Y2ScNiCu2Al3 in Amm2 by r2SCAN => electron-phonon coupling parameter 0.444, average distance an electron travels between collisions at 300 K 4.216 nm
Cu5Si in R32, on the lattice of Cu5Ge by HSE06 (remark: without LO-TO splitting) => highest phonon wavenumber at q = 0 (without LO–TO splitting) 238 1/cm
SrOsIrSe6 in P312 by PBEsol => formation energy from the elements -0.41 eV/atom
W2NbMo in P-1 by LDA => computed electronic band gap 0.00 eV
PdInSb in P4/nmm by MACE-MPA-0 (machine-learned potential) => isotropic shear modulus μ (Hill approximation) 17.87 GPa, VRH Young's modulus 49.26 GPa, elastic constant C11 86.67 GPa, elastic constant C12 66.06 GPa, elastic constant C13 51.41 GPa, elastic constant C33 95.53 GPa
Na2Pd3O4 in Immm, -1% uniaxial strain along [001] by HSE06 => a-axis length 3.045 Å, unit-cell parameter b 5.448 Å, c-axis lattice parameter 13.14 Å, volumetric mass density 6.539 g/cm3, avg. NN distance rNN 2.102 Å, smallest first-neighbour distance of sodium 2.350 Å [measured: unstrained Na2Pd3O4 (orthorhombic, Immm): density 6.5 g/cm³ (X-ray density, X-ray diffraction)]
rock-salt HfN in Fm-3m by r2SCAN => a-axis length 4.526 Å, volumetric mass density 13.79 g/cm3, avg. NN distance rNN 2.263 Å, smallest first-neighbour distance of hafnium 2.263 Å, first-shell Hf bond distance (max.) 2.263 Å [measured: a = 4.54 Å (rock-salt), density 13.8 g/cm³ (cubic, 298 K)]
Ca2Pt3Rh in R-3m by mBEEF => V/N 18.1 Å³/atom
Nb4InC2O in P-6m2 by SevenNet-l3i5 (machine-learned potential) => frequency of the lowest Γ-point optical mode (negative values denote imaginary frequencies) 49.30 1/cm
BaZrWO6 in P312 by r2SCAN => static dielectric constant ε0 17.3
Cs2Au2TeSe5 in C2 by PBEsol => CBM effective mass 0.26 mₑ
ordered Hg0.5Zn0.5Se in Cm, at 2 GPa by PBEsol => frequency of the lowest Γ-point optical mode (negative values denote imaginary frequencies) 18.05 1/cm
Ti2Co in I4/mmm, at 4 GPa by LDA => computed electronic band gap 0.00 eV [measured: Ti2Co (Fd-3m) at ambient pressure: band gap 0 eV (a metal, no gap)]
Na3MoO3F3 in R3, -4.5% biaxial strain in the (0001) plane by r2SCAN0 => computed minimum direct band gap 6.873 eV
TiVN in P4/mmm, on the lattice of TiTaN by PBEsol+SOC => density of electronic states g(E) within roughly 0.2 eV on either side of the Fermi level 0.528 states/eV per atom, average electron speed at the Fermi level 2.364 10⁵ m/s
ordered Ba0.25Sr0.75O in Pm-3m, -1% biaxial strain in the (001) plane by PBEsol => frequency of the lowest Γ-point optical mode (negative values denote imaginary frequencies) 56.41 1/cm